DFT results

HSE06 gives Br₂CdF₂Rb₂ (I4/mmm) a calculated smallest direct gap of 4.674 eV, a shear modulus (Hill average) of 10.19 GPa, a Young's modulus (Hill average) of 26.00 GPa, an elastic constant C11 of 45.00 GPa, an elastic constant C12 of 25.40 GPa and an elastic constant C13 of 6.39 GPa.
PBEsol gives CaF₆Ge (Fm3̄m) (remark: doubtful) a hole mass (harmonic mean over directions) of 4.465 m_e.
r²SCAN predicts that IrNaS₂ (P3̄m1) has a mean electron effective mass of 0.41 m_e.
HSE06 gives cobalt digermanide (Pnnm) a density of states within about 0.2 eV of the Fermi level of 0.267 states/eV per atom.